DFT results

bare Mo(110) slab, surface Mo atom (bonded to 10 Mo, and to Si of the adsorbate; level with the adsorbate-free surface's top heavy atom) beside reacted SiMeCl3 (split into CH3Si (on Mo) and 3 × Cl (on Mo)), adsorbed at an areal density of 0.89/nm²; r²SCAN on r²SCAN+rVV10 geometries (remark: other products may be lower); atoms-in-molecules (AIM) charge on Mo in the ground state: -0.03 e; final-state partial charge on Mo from Bader analysis, including the charge of the core hole: -0.52 e